Relaxed structures from a DFT study of a Si vacancy near the interface of HfSiO4 on Si(001)

They can include metastable forms and reference structures, such as a clean host or a free molecule. Learned potentials proposed many of the starting structures, and made any amorphous part.

A periodic cell (H8Hf38O176Si245, charge -2), relaxed in HSE06:
467
Lattice="10.8885 10.8885 0 -10.8885 10.8885 0 -1.2979 0.0441 32.6726" pbc="T T T"
O 1.155 3.966 0.117
O 3.57 6.833 0.099
O 1.205 14.841 0.11
O 3.566 17.741 0.09
O -1.648 12.333 0.171
O 9.228 12.348 0.179
Si 0.209 5.255 0.498
Si 4.803 5.79 0.458
Si -5.289 10.272 0.499
Si 5.601 10.273 0.481
Si 0.251 16.124 0.504
Si 4.792 16.705 0.496
Si -3.5 8.686 0.712
Si 7.404 8.689 0.656
Si -0.573 11.24 0.746
Si 10.333 11.265 0.722
Si -2.792 13.401 0.654
Si 8.084 13.416 0.656
Si 2.241 2.914 0.78
Si 2.533 7.942 0.755
Si 2.291 13.833 0.837
Si 2.531 18.847 0.762
Si -1.572 15.086 1.749
Si -1.606 4.221 1.761
Si 6.435 6.892 1.806
Si -4.418 12.154 1.799
Si 6.453 12.168 1.787
Si 3.822 4.173 1.918
Si -4.501 6.93 1.886
Si 3.828 9.54 1.884
Si -7.076 9.563 1.901
Si 9.167 9.601 1.906
Si -1.772 9.62 1.989
Si 3.81 15.136 2.019
Si 1.02 1.436 2.08
Si 1.07 6.762 2.089
Si 1.038 12.313 2.062
Si 1.093 17.64 2.099
Si -3.04 5.529 3.134
Si -3.011 16.397 3.104
Si -5.715 13.598 3.165
Si 5.176 13.623 3.196
Si -0.348 19.09 3.238
Si -0.342 2.881 3.305
Si -0.37 8.201 3.271
Si 5.115 8.161 3.303
Si -8.446 10.916 3.282
Si 2.456 10.899 3.261
Si 7.83 10.949 3.294
Si -0.315 13.749 3.303
Si 2.482 5.453 3.397
Si -5.824 8.216 3.386
Si -3.132 10.946 3.397
Si 2.494 16.444 3.519
Si -4.33 14.987 4.502
Si -1.752 6.86 4.616
Si 1.067 9.54 4.597
Si 6.496 9.546 4.631
Si -7.079 12.31 4.603
Si -1.676 12.339 4.623
Si 3.799 12.293 4.598
Si 9.19 12.35 4.613
Si 6.526 15.035 4.553
Si -1.704 17.72 4.572
Si 1.051 20.422 4.602
Si 1.054 4.134 4.697
Si 3.813 6.833 4.712
Si 1.071 15.012 4.702
Si -4.551 9.623 4.8
Si -7.143 7.013 4.894
Si -0.284 0.076 5.903
Si -0.29 10.934 5.938
Si 2.411 2.719 5.97
Si -3.029 2.807 5.974
Si -5.705 5.517 5.995
Si -0.343 5.513 5.973
Si -3.099 8.21 6.015
Si 2.416 8.205 6.001
Si 7.868 8.184 5.974
Si 5.144 10.926 5.971
Si 2.44 13.621 6
Si -3.018 13.675 5.97
Si -5.678 16.316 5.952
Si -0.322 16.39 5.971
Si -6 10.961 6.213
Si -8.516 8.468 6.25
Si 1.052 6.835 7.327
Si -1.655 9.564 7.295
Si 3.79 9.566 7.345
Si -9.611 12.04 7.307
Si -4.388 12.298 7.29
Si 1.072 12.256 7.341
Si 6.523 12.288 7.308
Si -7.06 14.956 7.293
Si -1.653 15.015 7.337
Si 3.818 15.009 7.315
Si -4.354 17.69 7.339
Si 1.038 17.746 7.313
Si -1.609 20.444 7.272
Si -1.61 4.085 7.352
Si -4.445 6.898 7.436
Si -7.831 10.276 7.987
Si -0.165 2.624 8.607
Si 2.454 5.448 8.623
Si -3.031 10.908 8.645
Si 7.906 10.9 8.625
Si 2.445 16.388 8.646
Si -3.001 5.47 8.705
Si -0.295 8.204 8.666
Si 5.16 8.177 8.682
Si -5.922 8.374 8.68
Si 2.433 10.911 8.717
Si -5.702 13.627 8.687
Si -0.287 13.637 8.688
Si 5.177 13.646 8.666
Si -2.995 16.351 8.722
Si -0.281 19.087 8.684
Si -9.574 9.505 9.805
Si -7.035 12.042 9.776
Si -1.59 1.332 9.982
Si 1.151 4.035 9.972
Si -7.066 6.818 10.038
Si -1.609 6.819 10.037
Si 3.782 6.803 10.02
Si -4.341 9.503 10.026
Si 1.069 9.523 10.049
Si 6.561 9.543 10.01
Si -1.675 12.253 10.012
Si 3.834 12.29 10.023
Si 1.118 15.008 10.006
Si -1.63 17.738 10.037
Si -4.339 4.073 10.056
Si -4.368 14.981 10.056
Si -11.042 10.817 11.211
Si -8.314 13.506 11.215
Si -0.207 5.432 11.319
Si -5.674 10.916 11.337
Si -2.977 2.663 11.373
Si -5.718 5.446 11.388
Si -8.455 8.144 11.387
Si -2.971 8.166 11.404
Si 2.437 8.156 11.408
Si -0.313 10.891 11.364
Si 5.203 10.916 11.358
Si -3.03 13.584 11.409
Si 2.502 13.669 11.372
Si -5.734 16.35 11.39
Si -0.242 16.374 11.357
Si -2.987 19.07 11.406
Si -9.735 12.223 12.545
Si -1.604 4.089 12.625
Si 1.115 12.261 12.61
Si -1.626 14.997 12.64
Si -4.364 6.809 12.741
Si -7.027 9.534 12.662
Si 3.851 9.547 12.688
Si -7.043 14.917 12.722
Si -4.382 17.713 12.744
Si -1.562 20.436 12.699
Si 1.096 6.765 12.779
Si -1.635 9.534 12.783
Si -4.388 12.219 12.818
Si 6.532 12.224 12.803
Si 3.862 14.991 12.808
Si 1.099 17.682 12.796
Si -0.181 2.714 13.859
Si -0.219 13.636 13.908
Si -2.996 5.379 14.007
Si -8.409 10.906 13.954
Si 2.465 10.922 13.974
Si -3.017 16.284 14.017
Si 2.507 5.414 14.125
Si -0.286 8.145 14.127
Si -5.699 8.231 14.105
Si 5.186 8.237 14.116
Si 7.913 10.834 14.136
Si -0.293 19.048 14.123
Si -3.023 10.842 14.187
Si -5.715 13.614 14.203
Si 5.19 13.607 14.208
Si 2.495 16.348 14.177
Si -1.534 1.425 15.236
Si -1.559 12.317 15.266
Si 1.086 4.007 15.358
Si -1.768 6.804 15.401
Si -9.704 9.547 15.351
Si 1.181 9.542 15.358
Si 1.08 14.913 15.387
Si -1.776 17.708 15.399
Si -4.245 4.05 15.533
Si 3.877 6.837 15.492
Si -7 6.856 15.517
Si -7.199 12.25 15.468
Si 3.697 12.255 15.477
Si -4.266 14.948 15.534
Si 6.563 9.48 15.638
Si -4.349 9.469 15.66
Si -0.463 5.273 16.535
Si -0.481 16.176 16.546
Si -10.985 11.062 16.55
Si -0.101 11.063 16.557
Si -2.49 2.94 16.749
Si -5.229 5.852 16.67
Si -5.239 16.752 16.669
Si -8.128 8.512 16.789
Si 2.766 8.503 16.78
Si -5.977 10.774 16.802
Si 4.924 10.77 16.794
Si -8.858 13.31 16.844
Si -2.513 13.843 16.764
Si -3.534 7.523 16.859
Si 2.029 13.314 16.851
Si -3.539 18.42 16.857
O -1.48 4.166 17.199
O -1.507 15.075 17.206
O -9.965 12.138 17.326
O 0.93 12.132 17.325
O -7.033 9.633 17.518
O 3.878 9.614 17.498
H -0.865 10.316 17.588
H -0.87 21.209 17.577
O 0.341 6.138 17.654
O 0.319 17.046 17.662
O -2.652 2.04 18.073
H -5.606 5.487 18.059
O -5.527 11.689 18.098
O 5.367 11.681 18.095
O -2.672 12.947 18.091
H -5.629 16.397 18.057
O 2.101 8.189 18.249
O -8.794 8.189 18.256
O -8.519 13.849 18.335
O 2.369 13.848 18.343
O -3.233 7.519 18.479
O -3.24 18.417 18.478
Hf 0.6 7.152 19.266
Hf 0.597 18.046 19.278
O -7.725 11.53 19.613
O 3.164 11.527 19.604
Si -6.094 11.883 19.591
Si 4.795 11.882 19.587
O -0.955 8.548 19.756
Hf -7.682 9.409 19.843
Hf 3.21 9.409 19.844
O -11.205 11.334 19.816
O -0.318 11.335 19.817
O -0.959 19.44 19.759
Hf -2.047 1.723 19.931
Hf -2.049 12.614 19.939
O -1.065 5.881 19.998
Hf -9.358 12.984 19.951
Hf 1.528 12.983 19.957
O -1.069 16.771 20.005
O -0.107 3.253 20.142
O -6.731 7.729 20.078
O 4.162 7.729 20.075
O -0.108 14.143 20.145
O -5.794 13.332 20.216
O 5.093 13.331 20.212
O 1.956 6.257 20.304
Hf -2.635 7.287 20.345
O -9.604 9.225 20.3
O 1.287 9.228 20.292
O -3.378 11.282 20.299
O 7.509 11.284 20.296
O -6.546 15.937 20.257
O 4.342 15.936 20.258
O 1.955 17.142 20.309
Hf -2.638 18.178 20.342
O -2.55 3.636 20.434
O -2.55 14.526 20.449
Si -0.214 9.838 20.479
O -5.68 10.537 20.463
O 5.208 10.537 20.462
Si -0.216 20.728 20.483
Si -1.162 4.385 20.709
Si 3.52 6.375 20.725
Si -1.162 15.276 20.716
Si 3.519 17.262 20.728
Si -6.64 14.503 20.997
Si 4.25 14.502 20.998
O -8.177 14.054 21.068
O 2.713 14.051 21.072
O -3.291 8.984 21.256
O 7.597 8.986 21.256
Si -4.261 10.363 21.43
Si 6.627 10.365 21.429
O -3.828 6.227 21.658
O -3.83 17.118 21.655
O -9.502 11.836 21.872
O 1.386 11.835 21.871
O -7.714 9.762 22.042
O 3.175 9.763 22.039
O -0.602 9.894 22.041
O -0.605 20.785 22.043
O -1.554 1.65 22.096
O -1.553 12.537 22.1
O -0.924 4.732 22.283
O -7.269 6.593 22.305
O 3.618 6.596 22.302
O -1.594 7.359 22.339
O -0.917 15.623 22.289
O -1.596 18.248 22.34
O -5.984 14.76 22.494
O 4.905 14.757 22.495
O -5.143 9.246 22.601
O 5.745 9.248 22.6
O -3.967 11.452 22.648
O 6.92 11.455 22.646
Si -8.228 11.18 22.699
Si 2.661 11.18 22.699
O -7.074 12.246 22.933
O 3.812 12.246 22.937
Si -2.864 12.554 23.114
Si 8.025 12.556 23.11
Si -1.227 6.034 23.207
Hf -3.539 8.002 23.181
Si -1.227 16.925 23.21
Hf -3.54 18.891 23.179
Hf -4.33 5.037 23.324
Hf -6.758 8.206 23.323
Hf 4.132 8.206 23.322
Hf -11.074 11.276 23.294
Hf -0.187 11.273 23.294
Hf -4.33 15.925 23.319
O -3.537 3.11 23.357
O -3.541 13.996 23.357
O -5.147 6.966 23.884
O 5.74 6.965 23.882
O -2.632 5.893 24.046
O -8.8 7.99 24.034
O 2.09 7.993 24.032
O -2.634 16.781 24.045
O -9.05 10.891 24.081
O 1.836 10.888 24.079
O 0.048 6.187 24.164
Hf -6.336 13.58 24.202
Hf 4.546 13.583 24.207
O 0.042 17.082 24.173
O -1.981 11.881 24.343
O 8.906 11.882 24.34
O -3.026 9.126 24.656
O 7.859 9.124 24.655
Si 1.334 6.826 24.882
O -0.243 10.031 24.948
Si 1.332 17.714 24.887
O -0.244 20.921 24.945
O -5.231 12.209 25.023
O 5.652 12.212 25.026
O -5.272 4.382 25.168
O 2.423 5.672 25.229
O -6.923 9.214 25.176
O 3.966 9.223 25.173
O -5.266 15.271 25.163
O 2.417 16.557 25.238
O -7.894 14.019 25.332
O 2.993 14.02 25.344
Hf -9.155 9.444 25.723
Hf 1.731 9.444 25.72
Hf -2.033 10.321 25.798
Hf 8.855 10.321 25.794
Si 2.515 4.397 26.22
O 0.938 7.693 26.187
Si 2.512 15.286 26.234
O 0.94 18.583 26.192
Si -4.987 11.993 26.582
Si 5.893 11.995 26.585
Si -6.387 9.282 26.709
Si 4.502 9.289 26.705
O -3.452 11.573 26.915
O 7.423 11.556 26.917
O -1.083 1.183 26.966
O 1.065 4.281 26.952
O -1.07 12.069 26.972
O 1.063 15.163 26.966
O -5.277 8.167 27.087
O 5.634 8.194 27.078
O -5.836 10.74 27.084
O 5.02 10.759 27.094
Hf -5.199 4.432 27.228
O -9.705 10.669 27.186
O 1.202 10.679 27.182
Hf -5.185 15.317 27.218
O -5.266 13.39 27.306
O 5.627 13.393 27.311
O -1.922 9.182 27.416
O -7.304 15.504 27.448
O -1.911 20.072 27.414
O -7.76 9.134 27.528
O 3.134 9.112 27.527
O 3.581 15.51 27.46
O -3.282 4.732 27.75
Si -10.699 11.676 27.827
Si 0.201 11.673 27.835
O -3.27 15.612 27.75
O -9.783 12.914 28.415
O 1.101 12.912 28.445
Si -5.118 7.664 28.645
Si 5.786 7.66 28.626
O -5.714 17.042 28.637
O -5.726 6.157 28.681
Hf -2.489 11.992 28.681
Hf 8.391 11.986 28.68
Hf 0.579 4.11 28.795
Hf 0.584 14.998 28.811
O -1.339 3.215 28.884
Si -2.428 8.902 28.916
O -1.334 14.103 28.898
Si -2.419 19.784 28.911
Si -2.261 4.601 28.996
O -3.532 7.703 29.006
Si -2.255 15.491 29.003
O -3.518 18.581 28.992
O -0.943 5.609 29.079
O -7.377 11.747 29.087
O 3.467 11.731 29.132
O -0.936 16.497 29.091
O -11.491 11.191 29.187
O -0.596 11.176 29.19
O -3.056 10.279 29.471
O 7.833 10.269 29.469
O -6.009 8.585 29.603
O 4.891 8.561 29.598
Si -8.606 12.595 29.595
O -5.645 14.715 29.561
O 5.239 14.71 29.565
Hf 3.665 5.052 29.721
O 1.596 5.728 29.657
Hf -7.556 9.803 29.725
Hf 3.34 9.776 29.709
Si 2.254 12.597 29.652
O 1.605 16.618 29.671
O -1.109 8.511 29.84
O -3.726 12.977 29.776
O 7.159 12.97 29.781
Hf 3.667 15.942 29.762
O -1.1 19.399 29.84
O 1.589 8.831 29.945
O -8.501 14.21 29.895
O 2.382 14.214 29.925
O -9.29 8.804 29.961
O -3.178 4.549 30.337
O -3.178 15.443 30.341
Si -4.351 3.399 30.442
Hf 0.148 7.027 30.439
Si -4.349 14.29 30.443
Hf 0.168 17.919 30.45
O -9.335 11.573 30.624
O 1.493 11.632 30.708
Hf -10.725 10.119 30.774
Hf 0.158 10.125 30.793
O 3.943 5.408 31.602
O -7.057 10.28 31.608
O 3.816 10.264 31.597
O 3.944 16.287 31.649
O -0.972 6.116 31.753
O -0.944 16.996 31.766
H -4.36 8.303 32.027
H 6.52 8.342 31.954
O -4.779 14.071 31.972
O 6.104 14.08 31.97
O 0.4 8.432 32.072
O -1.111 10.737 32.103
O -11.958 10.826 32.066
O 0.381 19.341 32.087
H -9.267 13.16 32.334
H 1.783 13.219 32.446
